First-principles data

| compound | space group | system | theory | remark | result |
|---|---|---|---|---|---|
| 3C-SiC (space group F-43m) doped with 1.5×10²¹ cm⁻³ Te occupying 3.12% of the C sites | - | periodic array of neutral dopants, at the undoped r2SCAN lattice, no spin-orbit coupling | LAK on r2SCAN geometries | not checked against measurements | doping shift ΔEv of the lowest-energy component of the split VB edge -0.767 eV; spectral weight carried by the lowest component of the split valence band maximum 11 %; change in energy with doping of the next-to-lowest level arising from valence band edge splitting 0.074 eV; spectral weight of the second-lowest sublevel of the split valence band edge 86 % |
| gaseous FeOBr2⁻ | - | sextet, anion of: dibromooxoiron | ωB97X-D3(BJ) | - | d(Fe–O) 1.668 Å; Fe–Br distance (center to ligand) 2.410 Å; angle subtended at Fe by two Br atoms 115 degrees; Br-Fe-O bond angle 123 degrees |
| amorphous HfO2 between Ti3AlC(001) electrodes | - | Ti atom (bonded to 2 O at 2.02 to 2.54 Å, 1 C at 2.14 Å and 3 Al at 2.76 to 3.12 Å; in the electrode's outer plane) in a stack | r2SCAN ΔSCF | atoms' shifts narrowly missed their lab check; one small model of the interface; the stack's own moments are left out | Ti 2p3/2 binding energy relative to the Fermi level, calibrated to one measured line 454.88 eV; relative Ti 2p binding energy (mean line inside the electrode set to zero) 0.66 eV |
| outward F diffusion at stepped Mo(321) | - | 1.8 F atoms/nm², from its most stable site up to 2.15 Å deep to that on the surface | rev-vdW-DF2 | not checked against measurements; a host atom moved far off its site | energy barrier for the entire pathway, neglecting zero-point vibrational energy 0.36 eV; barrier zero-point correction ΔZPE 0 eV; rate prefactor ν at 300 °C 3.2e+12 s⁻¹ |
| Rh | Fm-3m | jump of one solute Pt atom into a neighboring Rh vacancy, 2.69 Å jump with fractional vector 0, 0.5, 0.5 | LAK + a wind-force scattering model | the same calculation in r2SCAN missed its lab check; the calculated sign isn't robust; its sign is often wrong in transition metals | electron-wind parameter K = ρZ_wind for I ∥ jump vector, counted negative when the wind drives the atom along the electron flow -22 μΩ-cm |
| cubic copper | Fm-3m, No. 225 | slip by 1/6[11-2] on (111), under 2% compressive biaxial strain in the plane | RPBE on r2SCAN geometries | not checked against measurements | unstable SFE with out-of-plane relaxation only 141 mJ/m²; GSFE at full slip (normal relaxation only) 35.9 mJ/m² |
| second intermediate in the aqueous cleavage of the Si-O bond of Si(OSiH3)2(NH2)-OSiH3 (a cluster model of silicon oxynitride) by HF with H3O⁺ | - | 3 further explicit waters, etchant at 1 mol/L, its parts already together, associative path; at this point: adduct | ωB97M-V/SMD//B3LYP-D4 | - | Si-O WBO (bond to leaving group) 0.53; IAO charge on the central Si atom 1.84 e; net atomic charge of the leaving O from IAO population analysis -0.96 e; Wiberg bond order of the new Si–F bond 0.51 |
| amorphous In-Ga-Zn oxide (In:Ga:Zn = 4:2:3) | - | O atom (bonded to 2 In and 2 Zn; 2.52 Å from the defect) at interstitial H (charge +1; as a hydroxyl; nearest metals Zn at 2.3 Å, Zn at 2.4 Å, Zn at 2.4 Å, In at 2.5 Å and Ga at 3.0 Å) | HSE06 on r2SCAN geometries | such values missed their lab check; a learned potential made the glass | ¹⁷O quadrupole coupling C_Q (eQV_zz/h) 2.91 MHz |
| gas-phase dissociative ionization e⁻ + Hf(MeCp)2(OMe) → Hf(MeCp)(OMe) + MeCp⁺ + 2 e⁻ | - | - | ωB97M-V//ωB97X-D3(BJ) | not checked against measurements; spin-contaminated; a ground state's spin is unsure | thermodynamic energy threshold E_thr at 0 K 12.33 eV |
| amorphous Ga2O3 | - | O atom (neighbours Ga at 1.90 Å (which has 5 O), Ga at 1.91 Å (5 O), Ga at 1.92 Å (4 O), Ga at 2.35 Å (6 O); 2.89 Å from the defect) at an O vacancy (charge +1; the missing O was bonded to 3 Ga; nearest metals Ga at 1.7 Å, Ga at 1.9 Å, Ga at 2.0 Å, Ga at 3.1 Å and Ga at 3.4 Å) | r2SCAN meta-GGA | a learned potential made the glass; this form is never the stable one in HSE06 | s-channel spin population in the atom's projector augmented-wave sphere 0.005 electrons; p-projected spin density integrated over the atomic PAW sphere 0.048 electrons |
| symmetric [1-10] tilt grain boundary on the (112) plane of C11b MoSi2 containing P in place of Si | - | 1.22 solute atoms per nm² | RPBE | not checked against measurements | lowest segregation energy relative to the same kind of site in bulk MoSi2 (negative if bound) -0.73 eV |
| gas-phase reaction Os(CO)3 → Os(CO)2 + CO | - | - | PBE0-D3(BJ) | - | d_reactant(Os-C), leaving ligand 1.913 Å; cumulative Wiberg-Mayer bond order of the leaving ligand to the remaining fragment 1.02; compliance-based force constant of the bond that breaks 299 N/m; Bader fragment charge of the leaving ligand before dissociation -0.24 e; vertical electronic dissociation energy (unrelaxed fragments) 294 kJ mol⁻¹ |
| cubic diamond (carbon) | - | - | HSE06 hybrid DFT | - | diagonal element of the isotropic on-site force-constant matrix of C 48.9 eV/Å² |
| process H2O + SiHF(OH)2 → SiF(OH)3 + H2 in the aqueous phase | - | undissociated molecules at 1 mol/L in pure water, no explicit solvent | ωB97M-V/C-PCM//B3LYP-D4 | checked against only a few measurements | free-energy change ΔG from reactants to products at 25 °C -94.3 kJ mol⁻¹ |
| Pt(111) (clean surface) | - | tetrakis(dimethylamido)hafnium adsorbed on a full inhibitor layer of bis(dimethylamino)dimethylsilane (bound by SiMe2(NMe2)2 → SiC6H17N2* + ½ H2; 1.2 per nm²), 1.67 nm² cell, gas at 10 Pa | transition-state theory on rev-vdW-DF2//r2SCAN+rVV10 | not checked against measurements; with estimated vibrations | log₁₀ of the equilibrium fractional surface coverage of the undissociated molecule at 250 °C, reactions excluded -9.4 |
| bixbyite diindium trioxide | Ia-3, No. 206 | Li_In defect, charge -1, spin 1/2, on the In site with 6 O at a mean 2.19 Å, about C1 symmetry, nucleus: In with 6 O at 2.09 to 2.28 Å, 2.28 Å from the atom with the most spin | HSE06 hybrid DFT | this charge is never the stable one | e²Qq/h of ¹¹⁵In 184 MHz; EFG asymmetry (Vxx − Vyy)/Vzz 0.72; ∫(ρ↑ − ρ↓) dV over the atom's Voronoi cell -0.005 electrons; net s-electron spin within the atom's projector augmented-wave sphere -0.002 electrons; p-projected spin magnetization within the atom's PAW sphere -0.005 electrons; d-projected spin magnetization within the atom's PAW sphere -0.001 electrons |
| a Si dangling bond (backed by two Ge and one Si) near the interface of HfO2/SiO2 on Si0.75Ge0.25(001) strained to Si | - | 0.6 Å into the Si0.75Ge0.25 from interface 4, the lower (001) face of Si0.75Ge0.25 against SiO2, total charge +1, reaction: Si-H + H in a bond of the channel → bare Si + H2 | r2SCAN meta-GGA | one path at one site in one model; a lower spin state wasn't relaxed; the same calculation in HSE06 missed its lab check | energy of the reaction's starting state measured from an isolated uncharged dangling bond, H2 in vacuum and a hole at the Si0.75Ge0.25 valence-band top 0.19 eV; saddle-point energy referenced to the lone neutral dangling bond, a free H2 molecule and a hole at the Si0.75Ge0.25 VBM 0.96 eV; energy of the reaction end point, taking the isolated charge-neutral dangling bond plus H2(g) plus a hole at the Si0.75Ge0.25 VBM as zero 0.58 eV |
| 4H-SiC | P63mc | Cl on C's site next to a vacancy of Si, 4H polytype, charge +2, spin 3/2, on the hexagonal site of Si and the quasi-cubic site of C, about Cs symmetry, nucleus: C with 4 Si at 1.88 to 1.89 Å, 2.91 Å from the atom with the most spin, mean of 4 alike | r2SCAN on HSE06 geometries | a state with opposed spins is lower; the ground state is unsure; in a test radical the isotropic part was over 25% off the all-electron value | isotropic ¹³C hyperfine coupling constant 7.15 MHz; ¹³C anisotropic hyperfine parameter b (A∥ = a + 2b) 1.77 MHz |
| the gas-phase reaction Fe(CO)4(OH2) → Fe(CO)4 + H2O | - | - | ωB97M-V//PBE0-D3(BJ) | this method missed its lab check; unsure, as CCSD(T) disagrees; a ground state's spin is unsure | reaction enthalpy for bond cleavage at 298 K 36.4 kJ mol⁻¹; free energy change ΔG for the reaction at 298 K, 1 bar -10 kJ mol⁻¹; free energy change ΔG for the reaction at 500 K, 1 bar -41 kJ mol⁻¹; free energy change ΔG for the reaction at 700 K, 1 bar -71 kJ mol⁻¹ |
| L12 Ni3Ge | Pm-3m | - | PBEsol + Boltzmann transport with electron-phonon scattering | the same calculation in r2SCAN missed its lab check on Hall coefficients for a constant mean free path | 295 K ordinary Hall coeff. (low field, − for electrons, + for holes) -13.5 ×10⁻¹⁰ m³/C; lattice-scattering-limited Hall mobility at 295 K 39 cm² V⁻¹ s⁻¹ |
| amorphous In-Zn-O with In:Zn = 5:1 | - | O atom (of a hydroxyl; neighbours Zn at 2.01 Å (which has 4 O), In at 2.12 Å (5 O); H at 0.971 Å; 0.97 Å from the defect) at interstitial H (charge -1; as a hydroxyl; nearest metals Zn at 2.4 Å, Zn at 2.5 Å, In at 2.7 Å, In at 2.7 Å and In at 3.5 Å) | r2SCAN meta-GGA | such values missed their lab check; a learned potential made the glass; it may ionize in a larger cell; metals trap two of the electrons, and in HSE06 such forms are almost never as stable as charge +1; includes a lasting rearrangement of the glass | ¹⁷O quadrupole coupling C_Q (eQV_zz/h) -6.64 MHz; electric-field-gradient (EFG) asymmetry η 0.51 |
| gas-phase conversion of SiH2Cl2 to SiH2ClOCHO via protonolysis by HCOOH with release of HCl | - | - | PBE0-D3(BJ)//ωB97X-D3(BJ) | the same calculation in ωB97M-V missed its lab check on activation energies | H(TS) − H(separated reactants) at 298 K on the singlet (S = 0) surface 55.7 kJ mol⁻¹ |
| anatase-structured TiO2 | - | (001) film at +1% biaxial strain, space group I41/amd, the ideal anatase cell's axes a ≤ b | DFT (PBEsol) | the same calculation in r2SCAN+rVV10 missed its lab check; r2SCAN+rVV10 missed a lab check of how strain shifts anatase's soft mode | soft-mode frequency (E ∥ a) 200 cm^-1; frequency of the soft mode polarized along b 200 cm^-1; wavenumber of the soft transverse optical phonon polarised along c 334 cm^-1; a-axis soft-mode contribution normalized to the a-axis ionic dielectric constant 0.90; soft-mode fraction of the ionic dielectric constant along b 0.90; fraction of the c-axis ionic permittivity due to the soft mode 1 |
| F⁻-mediated splitting of WO2(OH)-OWO2OH (WO3 model cluster) at its W–O bond under aqueous conditions | - | 3 further explicit waters, etchant at 1 mol/L, a path on which the metal first binds the new group | ωB97M-V/SMD//B3LYP-D4 | this method missed its lab check; the metal has fewer neighbors than in many solids, so may react far more easily than its film; the metal may hold too few waters; ωB97M-V's barriers on metals are below measured ones; forms with a further bridge, which can be much lower, were left out | electronic part (gas phase) of the Gibbs activation barrier at 25 °C 49.1 kJ mol⁻¹; continuum solvation term of the activation Gibbs energy ΔG‡ at 25 °C -5.8 kJ mol⁻¹; ZPE correction to the activation free energy at 25 °C -4.4 kJ mol⁻¹; thermal enthalpy term ΔH‡_therm of the Gibbs energy of activation at 25 °C -1.3 kJ mol⁻¹; -TΔS term in the Gibbs free energy barrier at 25 °C 1.3 kJ mol⁻¹ |
| calcium- and silicon-codoped wurtzite AlN, with 16.7% and 16.7% of cation sites occupied, respectively | - | (0001) film at +2% biaxial strain, one quasi-random Al32Ca8Si8N48 cell | r2SCAN meta-GGA | not checked against measurements | a-axis lattice constant 3.249 Å; unit-cell parameter c 5.017 Å |
| hydroxylated α-quartz SiO2(0001) with 9.7 geminal silanols per nm² | - | etch step (*O)SiF3 + HF(g) + NH3(g) → *OH + NH3(g) + SiF4(g) (HF breaking the last Si-O back bond, with NH3 as the proton's relay; once the site has reacted with 1 HF), 1.44 nm² cell | r2SCAN+rVV10 | - | d(O–H) of the new bond in the product 0.98 Å |
| scandium-doped Hf0.75Zr0.25O2, monoclinic P21/c polymorph, 6.25% cation-site substitution, 1.56% of O sites vacant as compensation | - | stress-free, one quasi-random Hf23Zr7Sc2O63 cell | r2SCAN+rVV10 | - | calculated density 8.803 g/cc; effective polar phonon frequency ω_eff 348 cm^-1 |
| one N atom replacing one O atom in a-InGaZnO4 | - | charge -1, as a nitride ion, with N bonded to Zn at 1.94 Å, Ga at 1.97 Å, In at 2.12 Å, In at 2.26 Å | r2SCAN meta-GGA | a learned potential made the glass | highest local vibrational mode frequency of the defect (harmonic, frozen host) 658 cm^-1; Bader effective charge of that N -1.55 e |
| hexagonal La2B3Br | P-6m2, No. 187 | r2SCAN structure | r2SCAN + SOC | - | areal ballistic conductance for transport normal to the (0001) plane 0.165 ×10¹⁵ S/m²; areal ballistic conductance for transport normal to the (10-10) plane 0.179 ×10¹⁵ S/m²; areal ballistic conductance for transport normal to the (11-20) plane 0.178 ×10¹⁵ S/m²; areal ballistic conductance for transport normal to the (10-11) plane 0.184 ×10¹⁵ S/m² |
| gaseous TiCl2(OH)⁺ | - | singlet, cation of: dichloro(hydroxo)titanium | ωB97X-D3(BJ) | - | energy of zero-point vibrations 0.432 eV; smallest harmonic wavenumber 106 cm^-1; ω_max (harmonic) 3816 cm^-1 |
| isolated Fe⁰–Ta⁰ atom pair | - | lowest electronic state found, relative to the separate atoms | scalar-relativistic Hartree-Fock | not checked against measurements; lacks spin-orbit coupling, which matters here | pair potential V(r) at r = 1 Å 127.6 eV; pair potential V(r) at r = 1.1 Å 77.26 eV; pair potential V(r) at r = 1.2 Å 47.92 eV; pair potential V(r) at r = 1.3 Å 30.92 eV; pair potential V(r) at r = 1.4 Å 20.51 eV; pair potential V(r) at r = 1.5 Å 14.12 eV |
| amorphous oxide with a metal composition of In:Ga:Zn = 3:1:2 | - | O atom (bonded to 2 In and 1 Zn at 1.97 to 2.11 Å), defect-free, quenched sample 7 | r2SCAN with semicore states | such values missed their lab check; a learned potential made the glass | ¹⁷O quadrupole coupling C_Q (eQV_zz/h) 4.41 MHz |